Computed values

compound; symmetry; system; method; remark; result
SrZn₂F₆; P3̄1m, no. 162; -; PET-MAD-S 1.6 (machine-learned potential); -; "elastic constant C44 38.53 GPa; Poisson's ratio (Hill average) 0.338; longitudinal speed of sound in a polycrystal 5.043 km/s; transverse speed of sound in a polycrystal 2.494 km/s; elastic Debye temperature 344.5 K"
SrAuO₂; R3̄m, no. 166; -; SevenNet-0 (machine-learned potential); -; volume 20.5 Å³ per atom
Sr2TeI2; P-3m1; +1% biaxial strain in the (0001) plane; DFT (LDA); -; volume 39.3 Å³ per atom
Ca₂Pt₅AuAl₄; Cmmm, no. 65; -; CHGNet 0.3.0 (machine-learned potential); -; volume 18.4 Å³ per atom
SiGeO₄; P1, no. 1; at 6 GPa; hybrid DFT (HSE06); -; "longest distance from Ge to its first shell of neighbours 1.737 Å; change in volume -14.76 %"
B₂NP; I4̄2d, no. 122; -; DFT (PBEsol); -; static dielectric constant 9.1
NaCuAl₂O₄; R3̄m, no. 166; 1 + 1 superlattice; LAK; -; formation energy -2.47 eV per atom
BaSrLuAsO₆; F4̄3m, no. 216; -; DFT (PBEsol); -; "mean electronic relative permittivity 4.428; long-wavelength refractive index (mean over directions) 2.104; birefringence (extraordinary less ordinary index) 0.000"
Ba₂SrMg₂As₄; C2/m, no. 12; -; PET-OMAD-S (machine-learned potential); -; lowest optical phonon at the zone centre (negative if imaginary) 73.38 cm⁻¹
Al₃BAs₄; Amm2, no. 38; -; SevenNet-0 (machine-learned potential); -; highest zone-centre vibration of the computed cell 520.0 cm⁻¹
BaAgSi₃; I4mm, no. 107; -; DFT (PBEsol); -; volume 20.2 Å³ per atom
Ti₃Ir₂AgGaAl₂; Amm2, no. 38; -; DFT (PBEsol); -; lowest optical phonon at the zone centre (negative if imaginary) 86.39 cm⁻¹
Zr₂AgAl; I4/mmm, no. 139; on the lattice of Zr2ZnAl; TM; -; computed band gap 0.00 eV
LaRh₂Zn₃; P6/mmm, no. 191; +1% uniaxial strain along [1-100]; HISS; -; computed band gap 0.00 eV
SbGaF6; R-3; on the lattice of SbAlF6; M06; -; computed band gap 6.04 eV
Ti4GaSn; P-6m2; -; PET-OMAD-S (machine-learned potential); -; "elastic constant C44 54.32 GPa; Poisson's ratio (Hill average) 0.303; longitudinal speed of sound in a polycrystal 5.597 km/s; transverse speed of sound in a polycrystal 2.973 km/s; elastic Debye temperature 386.7 K"
BaPbTe₂; R3m, no. 160; -; SCAN; -; volume 39.1 Å³ per atom
Sc₂Ti₃N₄; P3̄m1, no. 164; -; hybrid DFT (HSE06); doubtful; density of states within about 0.2 eV of the Fermi level 0.266 states/eV per atom
IrAl5; Pmmm; -; hybrid DFT (HSE06); -; formation energy -0.37 eV per atom
Pd₂CuIn; P4/mmm, no. 123; -; DFT (PBEsol); -; bulk modulus 162 GPa
NaLiZrSe₃; C2/m, no. 12; -; DFT (r2SCAN); without LO-TO splitting; highest zone-center phonon frequency 278 cm⁻¹
Sc₂HfO; P6₃/mmc, no. 194; -; DFT (PBEsol); -; "density of states within about 0.2 eV of the Fermi level 0.777 states/eV per atom; shear modulus (Hill average) 68.26 GPa; Young's modulus (Hill average) 170.5 GPa; elastic constant C11 218.0 GPa; elastic constant C12 65.19 GPa; elastic constant C13 56.54 GPa"
ZrCr2Mn; F-43m; on the lattice of TiCr2Mn; optB88-vdW; -; net magnetic moment 0.00 μB per atom
WPtS₃Se; Cm, no. 8; -; r2SCAN+rVV10; -; density of states within about 0.2 eV of the Fermi level 0.502 states/eV per atom